Formula & Case & Method & Remark & Result \\
\hline
unsupported 5-cation-layer (111) slab cleaved from ferroelectric o-ZrO$_2$ (Pca21) & polar axis c, with 3 H2O taken up on each face and 1 × (H⁺ taken off on the positive face and H⁺ added on the negative face) per 46 Å² cell & r2SCAN+rVV10 & not checked against measurements & cation interlayer distance d_1,2, counted from the positive polar face 2.928 Å; cation interlayer distance d_2,3, counted from the positive polar face 2.953 Å; cation interlayer distance d_3,4, counted from the positive polar face 2.963 Å; cation interlayer distance d_4,5, counted from the positive polar face 2.959 Å \\
a free-standing (100) film of 6 cation layers cut from monoclinic (P21/c) HfO2 & with 1 HCl taken up on each face per 27 Å² cell & r2SCAN+rVV10 & not checked against measurements & d_1,2 (cation layers numbered from the surface, mean of both surfaces) 2.237 Å; d_2,3 (cation layers numbered from the surface, mean of both surfaces) 2.780 Å; d_3,4 (cation layers numbered from the surface, mean of both surfaces) 2.231 Å \\
slab model of the monoclinic Hf$_{0.5}$Zr$_{0.5}$O$_2$ (-111) surface (P21/c, free-standing, 3 cation layers) & Hf and Zr in alternate planes, bare & r2SCAN+rVV10 & not checked against measurements & d_1,2 (cation layers numbered from the surface, mean of both surfaces) 3.165 Å \\